Calculated properties

Within CCSD(T)//ωB97X-D3(BJ), the gas-phase dissociative electron attachment e⁻ + Zr(NEt2) → Zr + NEt2⁻ (remark: not checked against measurements; a ground state's spin is unsure; an atom's spin-orbit lowering may be too small) is found to have a thermochemical threshold at 0 K of 2.87 eV.
Within LDA on r²SCAN+rVV10 geometries, a proton forming a bond with one N atom in the 180° (213̄0) domain wall of wurtzite-structured AlN (IDB* inversion domain boundary, kinks every 2½ unit cells, wall step by motion of these kinks, defect charge +1, 1 defect per 82 Å² of wall) (remark: not checked against measurements; the defect partly reverses its neighbours; uncorrected for its images' field, which can attract the wall) is found to have an E_b to the domain wall (positive if attractive) of 0.572 eV and an unsigned energy difference of the defect between the two domains of 0.000 eV.
Within rev-vdW-DF2, one bismuth atom on an unsupported 1H-phase NbS₂ monolayer with one sulfur vacancy on the upper side (at the transition state for crossing the sheet) is found to have a signed height from the midplane of the layer, positive above of -1.74 Å, a Bader partial charge of bismuth of 0.72 e, a Hirshfeld spin moment of Bi of 0.00 Bohr magnetons, a total magnetic moment of 0 Bohr magnetons, a shortest Bi-S distance of 2.50 Å and a shortest Bi-Nb distance of 3.28 Å.
Within r2SCAN, tetragonal Ta₃B₂ [P4/mbm, No. 127] (remark: not checked against measurements) is found to have an aa component of the squared intraband plasma frequency, (ħω_p,aa)² of 18.7 eV² and a squared Drude plasma frequency (ħω_p)² along c of 30.8 eV².
Within HISS + one-dimensional multiphonon theory with HSE06 coupling, a tantalum interstitial defect in baddeleyite-type HfO₂ (total spin moment of 0 μB in the +3 charge state and 1 μB in the +2 charge state) (remark: the spin is unsure; a lower electronic state was found; other routes probably dominate; such values missed their lab check badly, and real capture can be far faster) is found to have a direct non-radiative multiphonon capture cross-section for electrons at 300 K, defect initially in charge state +3 of 7.3e-19 cm².
Within HSE06 ΔSCF on r²SCAN+rVV10 geometries, an F atom (in C4F5; bonded to C; F-C 1.36 Å) of reacted hexafluorobutadiene (split into C4F5 (on Si) and F (on Si)) on Si(100)-(2×1), with one H on each dimer atom (coverage 0.85 per nm²) (remark: not checked against measurements; other products may be lower) is found to have a F 1s XPS peak shift on the binding-energy scale (zero at F bonded to C in gas-phase C₄F₆, with its heavy neighbor 1.35 Å away) of -1.99 eV.
Within r2SCAN, a Si dangling bond (backed by three O) near the interface of SiO2 on Si(001) (model 2) (2.6 Å into the amorphous SiO2 from interface 1, total charge 0, reaction: Si-H + HF → Si-F + H2) (remark: one path at one site in one model; not checked against measurements) is found to have a forward energy barrier of 1.52 eV, a reverse activation energy of 2.78 eV and an energy change of the reaction (products minus reactants) of -1.27 eV.
Lithium at a substitutional site in face-centered cubic Ag was studied in RPBE (remark: the same calculation in PBEsol missed its lab check), where its relaxation volume ΔV_rel equals -2.5 Å³, its dE_f/dε for biaxial strain in the (111) plane, tension positive equals 13 meV/% and its slope of defect formation energy vs. axial tensile strain, uniaxial stress in the [100] direction equals 2 meV/%.
the gas-phase dissociation SiH3Ph → SiH3 + Ph was studied in PBE0-D3(BJ)//ωB97X-D3(BJ) (remark: not checked against measurements), where its bond cleavage energy at 0 K equals 3.99 eV.
Within PBEsol + Boltzmann transport with a constant relaxation time, Pd2As [P-62m] (r2SCAN structure) (remark: the same calculation in r2SCAN missed its lab check on Hall coefficients for a constant mean free path) is found to have an ordinary Hall coefficient R_0 at 295 K in a weak field parallel to a (negative for electron-like carriers) of 0.258 ×10⁻¹⁰ m³/C, an ordinary part of the weak-field Hall coefficient at 295 K for H//c (R_H < 0 if electron-like) of 1.11 ×10⁻¹⁰ m³/C and a 295 K ordinary Hall coeff. (low field, avg. over directions, − for electrons, + for holes) of 0.543 ×10⁻¹⁰ m³/C.
Within r²SCAN+rVV10, the β-Si₃N₄(0001) surface bearing 6.0 NH₂ and 6.0 NH per nm², with 5.3 HCl per nm² adsorbed (periodic surface cell, 1.50 nm² in area) (remark: from a provisional projection) is found to have a mean ICOHP per H-N bond, added H with 1 N neighbors of -8.31 eV and an avg. H-N bond order from ICOBI, added H on 1 N of 0.77.
A Zn atom (neighbours O at 1.93, 1.98, 2.09 and 2.17 Å; nearest metal In at 3.07 Å; 3.97 Å from the defect) at an O vacancy (charge +1; the missing O was bonded to 2 In, 1 Ga and 1 Zn; nearest metals Zn at 1.8 Å, In at 2.0 Å, Ga at 2.1 Å, In at 3.1 Å and Ga at 3.6 Å) in amorphous InGaZnO₄ generated with a cooling rate of 3 K/ps was studied in HSE06 on r²SCAN geometries (remark: not checked against measurements; a learned potential made the glass; it may ionize in a larger cell; the isotropic part lacks core polarization; this form is never the stable one in HSE06), where its contact hyperfine coupling to the Zn-67 nucleus equals 24.6 MHz, its zinc-67 principal hyperfine parameter A of smallest magnitude equals 24.0 MHz, its principal value of A(⁶⁷Zn) with the second-largest magnitude equals 24.1 MHz and its largest-magnitude ⁶⁷Zn A-tensor principal component equals 25.6 MHz.
the gas-phase reaction Ti(C5Me5)H(OMe)2 → Ti(C5Me5)(OMe) + MeOH was studied in r²SCAN-D4//PBE0-D3(BJ) (remark: not checked against measurements), where its heat of reaction at 298 K (ΔH, negative if exothermic) equals 270.0 kJ mol⁻¹.
A surface Ti atom (bonded to 5 N, and to 2 C of the adsorbate; 0.1 Å below the adsorbate-free surface's top heavy atom) beside intact adsorbed benzaldehyde on bare TiN(100) (coverage 0.86 per nm²) was studied in RPBE ΔSCF on r²SCAN+rVV10 geometries (remark: its lab check passed, but had no case like this), where its Ti 2p3/2 CLS relative to the substrate component equals 0.14 eV.
MoCl5 adsorbed on a full inhibitor layer of acetylacetone (enol) (bound by Hacac → C5H7O2* + H*; 2.6 per nm²) on bare (001) face of TiSi₂ in the C54 structure (Strukturbericht notation) (1.57 nm² supercell, gas pressure 10 Pa) was studied in transition-state theory on r²SCAN+rVV10 (remark: not checked against measurements; each molecule is taken to wait as the bound ion; the adsorbed precursor is ionized, so this holds only at about one per cell; the slab has a lower form; with estimated vibrations), where its log10(equilibrium coverage) of the molecularly adsorbed species at 400 °C, as a fraction of sites and with reactions neglected equals 0.0.
The reaction MoO2Cl2 → MoO2Cl2* (between the inhibitors) at a full inhibitor layer of 1-hexyne (bound by BuCCH → C6H9* + ½ H2; 5.9 per nm²), less one molecule per cell, on bare molybdenum(110) (1.54 nm² of surface per supercell) was studied in r²SCAN+rVV10 (remark: not checked against measurements; the top may be a constrained point on the way into the layer), where its TS energy relative to separated reactants equals -0.10 eV and its E_TS − E_IS, with the adsorbed state as initial state (IS) equals 0.54 eV.
A freestanding NW (wire axis ∥ [111], D = 0.49 nm) of cubic Ta [Im3̄m, No. 229] (3 atoms per unit cell) was studied in RPBE on rescaled r²SCAN geometries (remark: functionals differ widely on its moments), where its electronic density of states at the Fermi energy, N(E_F) equals 1.77 states/(eV atom).
gaseous CFBr3 (name: tribromofluoromethane) was studied in ωB97X-D3(BJ), where its Hirshfeld charge of the carbon atom equals 0.05 e, its Hirshfeld charge of the fluorine atom equals -0.06 e and its per-atom Br Hirshfeld charge equals 0.00 e.
CHCHCHCHCH on the mixed cobalt/silicon-terminated CoSi (100) surface was studied in rev-vdW-DF2 (remark: this method missed its lab check), where its formation energy relative to CH₄(g) and H₂(g) equals 5.03 eV.
Within RPBE//r²SCAN+rVV10, the etch reaction 1/2 Ga2O3(s) + 3 H(Me2amd)(g) → Ga(Me2amd)3(g) + 1.5 H2O(g) (Me2amd = N,N'-dimethylacetamidinate) of bulk Ga2O3 [C2/m] (remark: only r2SCAN+rVV10 has a lab check's verdict) is found to have an overall reaction energy, normalized per atom removed of 0.87 eV.
Within PBE0-D3(BJ)//ωB97X-D3(BJ), the gas-phase dissociative electron attachment e⁻ + TiCp2 → TiCp⁻ + Cp (remark: not checked against measurements; a ground state's spin is unsure) is found to have a thermochemical threshold at 0 K of 4.40 eV.
a gas-phase ligand-exchange intermediate (reactants ZrF₄ + AlH(CH₃)₂, products ZrHF₃ + Al(CH₃)₂F) (singlet state, old and new bonds both present) was studied in ωB97X-D3(BJ), where its Zr–F distance (bond broken in the reaction) equals 2.13 Å, its MBO(Zr–F) for the bond broken during the reaction equals 0.40, its Al–H distance (bond broken in the reaction) equals 1.74 Å, its MBO(Al–H) for the bond broken during the reaction equals 0.42, its distance between the Zr and H atoms that become bonded in the reaction equals 2.00 Å and its MBO of the Zr–H bond that forms in the reaction equals 0.52.
A surface Si atom (bonded to 3 Co and 3 Si, and to Si of the adsorbate; level with the adsorbate-free surface's top heavy atom; one of 2 alike) beside reacted SiH2I2 (split into SiH2 (on Co and Si) and 2 × I (on Co and Si)) on adsorbate-free (111) surface of CoSi₂ with Si/Co/Si as its top three atomic layers (adsorption density 0.91 nm⁻²) was studied in r²SCAN ΔSCF on r²SCAN+rVV10 geometries (remark: its lab check passed, but had no case like this; other products may be lower), where its Si 2p3/2 XPS peak position on a Fermi-referenced binding-energy scale calibrated with one measured line equals 99.06 eV, its Si 2p3/2 CLS relative to the substrate component equals -0.33 eV, its initial-state part of BE(Si 2p3/2) − BE(substrate Si 2p3/2) equals -0.14 eV and its final-state contribution to the Si 2p3/2 core-level shift relative to the substrate peak equals -0.19 eV.
Within r²SCAN+rVV10, the reaction [C6H15O3Si]* + Hf(NMe2)4 → NMe2* + [C6H15O3Si]Hf(NMe2)3* (Hf(NMe2)4 = tetrakis(dimethylamido)hafnium) at a full inhibitor layer of trimethoxy(propyl)silane (bound by Si(nPr)(OMe)3 → SiC6H15O3* + ½ H2; 1.8 per nm²) on bare platinum(111) (1.67 nm² of surface per supercell) (remark: not checked against measurements) is found to have a ΔE, separated reactants → adsorbed products of -0.18 eV.
The reaction O-H* + HfCp(NMe2)3 → O-Hf(C5H5)(NMe2)2* + HNMe2 (HfCp(NMe2)3 = (cyclopentadienyl)tris(dimethylamido)hafnium) at a full inhibitor layer of 2,2,6,6-tetramethyl-3,5-heptanedione (enol) (bound by Hthd + OH* → C11H19O2* + H2O; 1.4 per nm²) on amorphous SiO₂ surface with an OH density of 4.1 nm⁻² (1.45 nm² of surface per supercell) was studied in HSE06-D3(BJ)//r²SCAN+rVV10 (remark: not checked against measurements; one patch of a glass that a learned potential made; the reference layer relaxed to a lower form; the slab has a lower form), where its TS energy relative to separated reactants equals 0.43 eV, its E_TS − E_IS, with the adsorbed state as initial state (IS) equals 1.35 eV, its transition-state destabilization by the inhibitor (positive if raised), inhibited minus uninhibited surface at their respective best sites equals 2.09 eV, its ΔE, separated reactants → adsorbed products equals 0.20 eV and its energy of the separated products relative to the separated reactants equals -0.28 eV.
Within optB88-vdW//rev-vdW-DF2, SiC* → C* + Si* on Ir(111) (remark: the same calculation in rev-vdW-DF2 missed its lab check) is found to have an activation energy (E_a) relative to the adsorbed reactant state of 0.20 eV.
Within PBE0-D3(BJ)//ωB97X-D3(BJ), the gas-phase dissociation AlH(OtBu) → Al(OtBu) + H (remark: not checked against measurements) is found to have a bond cleavage energy at 0 K of 1.47 eV.
Within LDA, layered hexagonal (held flat) GaN with B on 8.33% of the cation sites (clamped to the wurtzite phase's (0001) plane at -3% biaxial strain, one quasi-random Ga44B4N48 cell) (remark: not checked against measurements) is found to have an energy relative to the wz film of 580.7 meV per formula unit.
Within r2SCAN, an O atom (bonded to 3 In and 1 Zn; 3.89 Å from the defect) at an O vacancy holding one H (charge -1; as H on metal; the missing O was bonded to 1 In and 3 Zn; nearest metals Zn at 1.6 Å, Zn at 1.8 Å, In at 2.0 Å, Zn at 2.2 Å and Zn at 3.1 Å) in amorphous mixed oxide of indium, gallium and zinc in the atomic proportions 5:1:6 (remark: such values missed their lab check; a learned potential made the glass; it may ionize in a larger cell; metals trap two of the electrons, and in HSE06 such forms are almost never as stable as charge +1) is found to have a ¹⁷O quadrupolar coupling constant C_Q of -1.71 MHz and an electric field gradient asymmetry parameter of 0.35.
Within RPBE on rescaled rev-vdW-DF2 geometries, substitutional Ga at the Si site 2.6 Å below the Si-terminated (011) surface of MnP-type RhSi (indexed with b < a < c) (remark: the same calculation in rev-vdW-DF2 missed its lab check on pure metals) is found to have a ΔE_sub (Ga from GaH₃(g) − 3/2 H₂(g), Si to Si(s)) of -0.45 eV and an energy of segregation from the corresponding site 4.2 Å deep to this site (negative if favorable) of -0.03 eV.
Within ωB97X-D3(BJ), the reactant complex of the gas-phase oxidative addition Ru(tmm)(CO)2 + SiH2Cl2 → Ru(SiH2Cl)(tmm)Cl(CO)2 (singlet; tmm: trimethylenemethane) is found to have a Si–Cl distance (bond broken in the reaction) of 2.07 Å, a MBO(Si–Cl) for the bond broken during the reaction of 1.14, a distance between the Ru and Si atoms that become bonded in the reaction of 2.38 Å, a MBO of the Ru–Si bond that forms in the reaction of 0.69, a distance between the Ru and Cl atoms that become bonded in the reaction of 3.77 Å and a MBO of the Ru–Cl bond that forms in the reaction of 0.03.
Within r²SCAN-D4/SMD//B3LYP-D4, the cleavage of the Si–O bond by aqueous F⁻ in the Si(OSiH₃)₂(OCH₃)-OSiH₃ cluster model of SiO₂ (1 M etchant, 3 more waters treated explicitly, associative channel) (remark: this method missed its lab check; in ωB97M-V/SMD it lies below a neighboring minimum, so is no barrier from that side) is found to have an activation free energy from the separated reactants to the first transition state (Si–F bond formation) at 25 °C of 38.0 kJ mol⁻¹.